{"compound": "amorphous-phase InGaZnO4", "system": "Ga atom (bonded to 4 O; 3.35 Å from the defect) at interstitial H (charge +1; as a hydroxyl; nearest metals Ga at 2.5 Å, Ga at 2.5 Å, In at 2.8 Å, In at 2.8 Å and Ga at 3.2 Å)", "method": "DFT (r2SCAN)", "remark": "not checked against measurements; a learned potential made the glass; includes a lasting rearrangement of the glass; without the cell's charged background, about 0.2 eV higher per unit of positive charge; with the core hole its sign may differ", "initial-state ΔBE(Ga 1s) vs. the Ga mean in the defect-free film [eV]": 0.29, "initial-state gallium 1s core-electron binding energy minus that of the same atom without the defect [eV]": -0.18}
{"compound": "a-InGaZnO (In:Ga:Zn = 1:3:6)", "system": "Ga atom (bonded to 5 O; to 4 O without the defect; 2.96 Å from the defect) at interstitial H (charge -1; as a hydroxyl; nearest metals Zn at 2.4 Å, Zn at 2.4 Å, Ga at 2.6 Å, In at 2.7 Å and Ga at 3.0 Å)", "method": "DFT (r2SCAN)", "remark": "not checked against measurements; a learned potential made the glass; metals trap two of the electrons, and in HSE06 such forms are almost never as stable as charge +1; includes a lasting rearrangement of the glass; without the cell's charged background, about 0.2 eV higher per unit of positive charge; with the core hole its sign may differ", "initial-state ΔBE(Ga 1s) vs. the Ga mean in the defect-free film [eV]": -0.20, "initial-state gallium 1s core-electron binding energy minus that of the same atom without the defect [eV]": 0.07}
{"compound": "amorphous-phase Ga2O3", "system": "Ga atom (bonded to 4 O; 3.96 Å from the defect) at an O vacancy (charge 0; the missing O was bonded to 3 Ga; nearest metals Ga at 1.6 Å, Ga at 1.6 Å, Ga at 2.7 Å, Ga at 3.1 Å and Ga at 3.6 Å)", "method": "DFT (r2SCAN)", "remark": "not checked against measurements; a learned potential made the glass; with the core hole its sign may differ", "initial-state ΔBE(Ga 1s) vs. the Ga mean in the defect-free film [eV]": -0.20, "initial-state gallium 1s core-electron binding energy minus that of the same atom without the defect [eV]": 0.08}
{"compound": "amorphous oxide of Ga and Zn in the atomic ratio 5:1", "system": "Ga atom (bonded to 4 O; 3.84 Å from the defect) at an O vacancy with one H 2.9 Å away (charge -1; as H on metal; the missing O was bonded to 3 Ga; the metals nearest to the vacant site are Ga at 1.5 Å, Ga at 1.6 Å, Ga at 2.1 Å, Ga at 3.1 Å and Ga at 3.5 Å)", "method": "DFT (r2SCAN)", "remark": "not checked against measurements; a learned potential made the glass; metals trap two of the electrons; without the cell's charged background, about 0.2 eV higher per unit of positive charge; with the core hole its sign may differ", "initial-state ΔBE(Ga 1s) vs. the Ga mean in the defect-free film [eV]": -0.29, "initial-state gallium 1s core-electron binding energy minus that of the same atom without the defect [eV]": -0.42}
{"compound": "amorphous oxide of Ga and Zn in the atomic ratio 1:5", "system": "Ga atom (bonded to 4 O; 3.60 Å from the defect) at an O vacancy with one H 2.3 Å away (charge -1; as H on metal; the missing O was bonded to 2 Ga and 1 Zn; the metals nearest to the vacant site are Ga at 1.6 Å, Ga at 1.8 Å, Zn at 2.5 Å, Zn at 2.9 Å and Zn at 3.3 Å)", "method": "DFT (r2SCAN)", "remark": "not checked against measurements; a learned potential made the glass; metals trap two of the electrons, and in HSE06 such forms are almost never as stable as charge +1; without the cell's charged background, about 0.2 eV higher per unit of positive charge; with the core hole its sign may differ", "initial-state ΔBE(Ga 1s) vs. the Ga mean in the defect-free film [eV]": 0.03, "initial-state gallium 1s core-electron binding energy minus that of the same atom without the defect [eV]": 0.00}
{"compound": "amorphous oxide of In and Ga in the atomic ratio 1:2", "system": "Ga atom (neighbours O at 1.84, 1.85, 1.88, 1.95 and 2.07 Å; nearest metal Ga at 2.84 Å), quenched sample no. 4, free of defects", "method": "DFT (r2SCAN)", "remark": "not checked against measurements; a learned potential made the glass", "initial-state ΔBE(Ga 1s) vs. the Ga mean in the defect-free film [eV]": -0.18}
{"compound": "amorphous oxide of Ga and Zn in the atomic ratio 1:1", "system": "Ga atom (with a share of the trapped electrons; neighbours O at 1.87, 1.92 and 1.93 Å; nearest metal Ga at 2.64 Å; 1.58 Å from the defect) at an O vacancy (charge 0; the missing O was bonded to 3 Ga; nearest metals Ga at 1.6 Å, Ga at 1.7 Å, Ga at 2.4 Å, Zn at 3.0 Å and Zn at 3.4 Å)", "method": "DFT (r2SCAN)", "remark": "not checked against measurements; a learned potential made the glass; with the core hole its sign may differ", "initial-state ΔBE(Ga 1s) vs. the Ga mean in the defect-free film [eV]": 0.31, "initial-state gallium 1s core-electron binding energy minus that of the same atom without the defect [eV]": 0.13}
{"compound": "amorphous oxide of In and Ga in the atomic ratio 2:1", "system": "Ga atom (bonded to 5 O; 3.75 Å from the defect) at an O vacancy with one H 2.6 Å away (charge -1; as H on metal; the missing O was bonded to 2 In and 1 Ga; the metals nearest to the vacant site are In at 1.4 Å, In at 1.9 Å, Ga at 2.2 Å, In at 3.4 Å and In at 3.4 Å)", "method": "DFT (r2SCAN)", "remark": "not checked against measurements; a learned potential made the glass; metals trap two of the electrons, and in HSE06 such forms are almost never as stable as charge +1; without the cell's charged background, about 0.2 eV higher per unit of positive charge; with the core hole its sign may differ", "initial-state ΔBE(Ga 1s) vs. the Ga mean in the defect-free film [eV]": 0.36, "initial-state gallium 1s core-electron binding energy minus that of the same atom without the defect [eV]": 0.53}
{"compound": "amorphous oxide of Ga and Zn in the atomic ratio 2:1", "system": "Ga atom (bonded to 4 O; 3.15 Å from the defect) at an O vacancy holding one H (charge +1; as H on metal; the missing O was bonded to 2 Ga and 1 Zn; nearest metals Ga at 1.7 Å, Zn at 3.0 Å, Ga at 3.0 Å, Ga at 3.2 Å and Ga at 3.5 Å)", "method": "DFT (r2SCAN)", "remark": "not checked against measurements; a learned potential made the glass; includes a lasting rearrangement of the glass; without the cell's charged background, about 0.2 eV higher per unit of positive charge; with the core hole its sign may differ", "initial-state ΔBE(Ga 1s) vs. the Ga mean in the defect-free film [eV]": 0.10, "initial-state gallium 1s core-electron binding energy minus that of the same atom without the defect [eV]": 0.47}
{"compound": "amorphous In-Ga-Zn oxide (In:Ga:Zn = 3:2:1)", "system": "Ga atom (bonded to 5 O; 2.99 Å from the defect) at interstitial H (charge -1; as H on metal; nearest metals In at 1.8 Å, In at 1.9 Å, Ga at 2.9 Å, Ga at 3.0 Å and Ga at 3.1 Å)", "method": "DFT (r2SCAN)", "remark": "not checked against measurements; a learned potential made the glass; usually not the lowest form at this charge; includes a lasting rearrangement of the glass; without the cell's charged background, about 0.2 eV higher per unit of positive charge; with the core hole its sign may differ", "initial-state ΔBE(Ga 1s) vs. the Ga mean in the defect-free film [eV]": 0.30, "initial-state gallium 1s core-electron binding energy minus that of the same atom without the defect [eV]": 0.25}
{"compound": "a-InGaZnO (In:Ga:Zn = 2:3:1)", "system": "Ga atom (with a share of the trapped electrons; neighbours O at 1.83, 1.90 and 1.90 Å; nearest metal In at 2.59 Å; 2.18 Å from the defect) at an O vacancy (charge 0; the missing O was bonded to 2 In, 1 Ga and 1 Zn; nearest metals In at 1.9 Å, Ga at 2.2 Å, Zn at 2.4 Å, In at 2.8 Å and Ga at 3.5 Å)", "method": "DFT (r2SCAN)", "remark": "not checked against measurements; a learned potential made the glass; with the core hole its sign may differ", "initial-state ΔBE(Ga 1s) vs. the Ga mean in the defect-free film [eV]": -0.42, "initial-state gallium 1s core-electron binding energy minus that of the same atom without the defect [eV]": 0.09}
{"compound": "amorphous oxide of In and Ga in the atomic ratio 1:5", "system": "Ga atom (bonded to 5 O; to 4 O without the defect; 3.50 Å from the defect) at interstitial H (charge -1; as H on metal; nearest metals Ga at 1.5 Å, In at 2.2 Å, Ga at 2.7 Å, Ga at 3.1 Å and Ga at 3.2 Å)", "method": "DFT (r2SCAN)", "remark": "not checked against measurements; a learned potential made the glass; usually not the lowest form at this charge; without the cell's charged background, about 0.2 eV higher per unit of positive charge; with the core hole its sign may differ", "initial-state ΔBE(Ga 1s) vs. the Ga mean in the defect-free film [eV]": -0.33, "initial-state gallium 1s core-electron binding energy minus that of the same atom without the defect [eV]": -0.10}
{"compound": "a-InGaZnO (In:Ga:Zn = 2:1:2)", "system": "Ga atom (bonded to 4 O; 3.76 Å from the defect) at interstitial H (charge +1; as a hydroxyl; nearest metals In at 2.5 Å, In at 2.5 Å, In at 2.7 Å, Zn at 3.0 Å and In at 3.3 Å)", "method": "DFT (r2SCAN)", "remark": "not checked against measurements; a learned potential made the glass; without the cell's charged background, about 0.2 eV higher per unit of positive charge; with the core hole its sign may differ", "initial-state ΔBE(Ga 1s) vs. the Ga mean in the defect-free film [eV]": -0.13, "initial-state gallium 1s core-electron binding energy minus that of the same atom without the defect [eV]": -0.04}
{"compound": "amorphous In-Ga-Zn oxide (In:Ga:Zn = 1:4:1)", "system": "Ga atom (bonded to 4 O; 3.65 Å from the defect) at an O vacancy holding two H (charge 0; as two H on metals; the missing O was bonded to 3 Ga; nearest metals Ga at 2.1 Å, Ga at 2.3 Å, Ga at 2.9 Å, Zn at 3.0 Å and Ga at 3.2 Å)", "method": "DFT (r2SCAN)", "remark": "not checked against measurements; a learned potential made the glass; includes a lasting rearrangement of the glass; with the core hole its sign may differ", "initial-state ΔBE(Ga 1s) vs. the Ga mean in the defect-free film [eV]": 0.04, "initial-state gallium 1s core-electron binding energy minus that of the same atom without the defect [eV]": -0.04}
{"compound": "a-InGaZnO (In:Ga:Zn = 1:2:1)", "system": "Ga atom (bonded to 5 O; 3.34 Å from the defect) at an O vacancy holding one H (charge +1; as H on metal; the missing O was bonded to 2 In, 1 Ga and 1 Zn; nearest metals Zn at 2.0 Å, In at 2.2 Å, In at 2.3 Å, Ga at 2.5 Å and In at 3.3 Å)", "method": "DFT (r2SCAN)", "remark": "not checked against measurements; a learned potential made the glass; without the cell's charged background, about 0.2 eV higher per unit of positive charge; with the core hole its sign may differ", "initial-state ΔBE(Ga 1s) vs. the Ga mean in the defect-free film [eV]": -0.02, "initial-state gallium 1s core-electron binding energy minus that of the same atom without the defect [eV]": 0.11}
{"compound": "a-InGaZnO (In:Ga:Zn = 2:1:3)", "system": "Ga atom (bonded to 4 O; 3.62 Å from the defect) at interstitial H (charge +1; as a hydroxyl; nearest metals In at 2.5 Å, In at 2.7 Å, In at 2.8 Å, Zn at 2.9 Å and Zn at 3.1 Å)", "method": "DFT (r2SCAN)", "remark": "not checked against measurements; a learned potential made the glass; without the cell's charged background, about 0.2 eV higher per unit of positive charge; with the core hole its sign may differ", "initial-state ΔBE(Ga 1s) vs. the Ga mean in the defect-free film [eV]": 0.05, "initial-state gallium 1s core-electron binding energy minus that of the same atom without the defect [eV]": 0.04}